Formula  Symmetry  Case  Theory  Remark  Result
asymmetric 35.4° grain boundary (1 -4 1)/(-11 -4 5) (Σ27) in fcc Ir  -  -  DFT-r2SCAN  not checked against measurements  grain boundary energy (γ<sub>gb</sub>) 1.98 J m⁻²
(La, Sc) co-doped Ruddlesden-Popper Sr<sub>3</sub>Ti<sub>2</sub>O<sub>7</sub> (1 La on Sr sites and 1 Sc on Ti sites per 2 formula units)  -  lowest arrangement found, stress-free, space group P1, the ideal Ruddlesden-Popper cell's axes a ≤ b  DFT (LDA)  the same calculation in PBEsol on the r2SCAN+rVV10 structure missed its lab check  ε<sub>∞</sub>,aa 5.20; high-frequency dielectric constant along b 5.22; ε<sub>∞</sub> along c 5.00
isolated neutral Tc–Os atom pair  -  lowest-energy electronic solution found, vs. two non-interacting atoms  scalar-relativistic LDA  not checked against measurements  interaction energy at a separation of 0.8 Å 650.2 eV; interaction energy at a separation of 0.9 Å 380.6 eV; interaction energy at a separation of 1 Å 224.6 eV
amorphous In-Ga-Zn-O (In:Ga:Zn = 2:2:1)  -  Ga atom (neighbours O at 1.89, 1.97, 1.99, 2.06 and 2.07 Å; H at 1.78 Å; nearest metal In at 3.10 Å; 1.78 Å from the defect) at interstitial H (charge -1; as H on metal; nearest metals Ga at 1.8 Å, In at 2.0 Å, In at 2.7 Å, In at 3.0 Å and Ga at 3.0 Å)  HSE06 ΔSCF on r²SCAN geometries  not checked against measurements; a learned potential made the glass; usually not the lowest form at this charge; without the cell's charged background, about 0.2 eV higher per unit of positive charge  ΔBE(Ga 2p) relative to the Ga mean in the defect-free film -0.42 eV
the reaction NHNH* → 2 NH* on Ru(10-11)  -  -  harmonic transition-state theory on optB88-vdW//rev-vdW-DF2  the same calculation in rev-vdW-DF2 missed its lab check on barriers  log10 of the forward rate constant in s⁻¹ at 200 °C 8.1; log10 of the forward rate constant in s⁻¹ at 300 °C 9.0; log10 of the forward rate constant in s⁻¹ at 400 °C 9.7; log10(k<sub>rev</sub>/s⁻¹) at 300 °C, per site at unit coverages -7.2; log10 of the reactive sticking coefficient at 300 °C 0.0
YPb2  Cmcm  r2SCAN structure, axes c < a < b  PBEsol + Boltzmann transport with a constant mean free path  the same calculation in r2SCAN missed its lab check; a component's sign depends on the scattering that is assumed  ordinary low-field Hall coefficient R<sub>H</sub> for B ∥ a at 295 K (negative for electrons) -0.532 ×10⁻¹⁰ m³/C; low-field ordinary Hall constant at 295 K for a field applied along the b direction (positive if hole-like) -1.02 ×10⁻¹⁰ m³/C; ordinary weak-field Hall coefficient at 295 K with the field along the c axis (negative for electron-like carriers) 0.345 ×10⁻¹⁰ m³/C; orientationally averaged weak-field ordinary Hall coefficient at 295 K -0.402 ×10⁻¹⁰ m³/C
amorphous In-Ga-Zn oxide (In:Ga:Zn = 3:1:2)  -  H atom (neighbours In at 1.79 Å (which has 5 O); nearest O at 2.85 and 2.90 Å) at an O vacancy holding one H (charge +1; as H on metal; the missing O was bonded to 3 In; nearest metals In at 2.0 Å, In at 2.3 Å, In at 2.5 Å, Zn at 3.6 Å and In at 3.7 Å)  LAK on r²SCAN geometries  such values missed their lab check, which had only other elements; a learned potential made the glass  ²H quadrupole coupling constant C_Q 0.054 MHz; asymmetry parameter η of the electric field gradient tensor 0.08
Si<sub>0.5</sub>Ge<sub>0.5</sub>(100)-(2×1):Cl (one Cl per dimer atom)  -  etch step (*Ge)SiCl3 → *GeCl + SiCl2(g) (SiCl2 leaving; once the site has reacted with 2 HCl), Si site with initial bond lengths Si–Cl 2.03, 2.03, 2.04 Å and Si–Ge 2.43 Å, 2.03 and 2.43 Å bonds cleaved, 1.22 nm² cell  rev-vdW-DF2//r²SCAN+rVV10  not checked against measurements; includes the strain of a crowded layer; may include the relief of strain in an etched pit; one random arrangement of the alloy  reaction energy (to the adsorbed products, before desorption) 1.24 eV
SiF<sub>2</sub>I<sub>2</sub> on the Si-terminated C49-TiSi<sub>2</sub>(021) surface (a < c < b)  -  -  rev-vdW-DF2  this method missed its lab check  adsorption energy ΔE<sub>ads</sub> (exothermic negative) -0.44 eV; E<sub>f</sub> (vs. HF(g), SiH<sub>4</sub>(g), HI(g), H<sub>2</sub>(g)) -4.20 eV
reaction Rh(EtCp)(chd)* + O* → Rh(chd)* + cyclo[C(CH2CH3)(O)CHCHCHCH]* on Rh(111)  -  chd: 1,3-cyclohexadiene  r²SCAN+rVV10//rev-vdW-DF2  the same calculation in rev-vdW-DF2 missed its lab check; the path may rise further; a lower path, on which other bonds change too, may exist; only an estimate, as no saddle converged; the slab's lower magnetic state isn't used  E<sub>TS</sub> − E<sub>IS</sub>, with the reactants adsorbed separately as the initial state 0.82 eV
alpha-quartz silica  -  Mg<sub>Si</sub>–S<sub>O</sub> center, charge 0, atom: S with 1 O at 1.74 Å and 1 Si at 2.16 Å, part of the defect  PBEsol ΔSCF on r²SCAN geometries  such values missed their lab check, which had only other elements  S 2p binding energy minus that of sulfur substituting for oxygen in charge state 0 1.55 eV
solid Fe(C4H6)(CO)3 (C4H6 has SMILES C=CC=C)  -  molecular crystal, space group P212121  r²SCAN-D4//rev-vdW-DF2  the same calculation in rev-vdW-DF2 missed its lab check on differences between like compounds; melting and decomposition are ignored; this method overstates metal-organics' vapor pressures, on average over tenfold  log10 of the vapor pressure in Pa at -50 °C 0.0; log10 of the vapor pressure in Pa at 0 °C 2.8; log10 of the vapor pressure in Pa at 25 °C 3.8; log10 of the vapor pressure in Pa at 50 °C 4.7; solid–vapour equilibrium temperature at 1 Torr 259 K